When unstrained NiAs2 (β, rammelsbergite, marcasite type, Pnnm) is measured, the band gap is 0.05 eV (ceramic, thermal gap, approximate, from data at 400-500 K, resistivity vs temperature). DFT (PBE) gives cubic NiAs2 (Fm-3m, cubic) (uniaxial [110] strain of +1%) a calculated band gap of 0.00 eV.
DFT (PBE) gives orthorhombic ordered Ge0.5Si0.5O2 (Cmmm, orthorhombic) (+3% biaxial strain parallel to (001)) a calculated band gap of 2.77 eV.
DFT (PBE) gives orthorhombic ZnInAlO4 (Imma, orthorhombic) (strained +3.38% in shear between [100] and [001]) a calculated band gap of 1.98 eV.
DFT (PBE) gives Y6GaAlC2 (P4/mmm) a calculated band gap of 0.00 eV.